Computed values

| compound | symmetry | case | functional | remark | result |
|---|---|---|---|---|---|
| Al6P2As3Sb | Cm | +0.8% uniaxial strain along [001] | GFN1-xTB (tight binding) | - | elastic strain energy 0.524 meV per atom; applied uniaxial stress (σ > 0 for tension) 0.945 GPa |
| Ba2ZrVO6 | P4/mmm | - | DFT-PBE | - | net magnetic moment μ 0.10 Bohr magnetons per atom |
| cuprite-type silver oxide | - | (001) plane strained biaxially by -0.5% | PET-OMat-S (machine-learned potential) | - | min. optical phonon freq. at Γ (imag. as negative) 29.41 1/cm |
| lanthanum scandate (LaScO3) | P63/mmc | +1% [0001] uniaxial strain | DFT-PBEsol | - | elastic strain energy 0.591 meV per atom; applied uniaxial stress (σ > 0 for tension) 1.397 GPa |
| SmPd2Ga2 | I4/mmm | (110) plane strained biaxially by +1% | SevenNet-l3i5 (machine-learned potential) | doubtful: it relaxed to a cell whose proportions differ from the given one's by over 8% | elastic strain energy 1.109 meV per atom; average in-plane normal stress (+ tensile, − compressive) 0.946 GPa |
| SrGeMoO6 | P312 | (11-20) plane strained biaxially by -0.75% | HSE06@PBE | - | calculated E_g^dir 3.756 eV |
| manganese(II) chloride (MnCl2) | - | nanosheet | MACE-MPA-0 (machine-learned potential) | not the ground state | average in-plane Young's modulus of the sheet 20.77 N/m |
| Zr4S5SeTe2 | P3m1 | at 2 GPa | r2SCAN+D3(BJ) | - | atomic volume 23.6 Å^3/atom |
| Sn2Si4C5Ge | P3m1 | (10-10) plane strained biaxially by +3.6% | DFT-PBEsol | - | near-Fermi-level density of states (DOS, window half-width ≈ 0.4 eV) 0.180 states/eV per atom; elastic strain energy 32.41 meV per atom; average in-plane normal stress (+ tensile, − compressive) 10.37 GPa |
| NiAg11Sn3Sb | Pm | - | DFT (r2SCAN) | - | cell parameter a 5.154 Å; unit-cell edge length b 4.747 Å; c-axis length 12.08 Å; D_calc 9.682 g/cm3; nearest-neighbor distance averaged over all atoms 2.855 Å; conventional-cell β 90.80 ° |
| HfTa4C2N3 | R3m | at 8 GPa | DFT-PBE | - | atomic volume 11.0 Å^3/atom |
| InCrBr3 | P21/c | -1.5% biaxial strain in (001), no Poisson relaxation | rev-vdW-DF2 | doubtful: the gap is so narrow that the bands may be inverted | directional harmonic mean hole mass ⟨1/m_h*⟩⁻¹ 1.479 mₑ |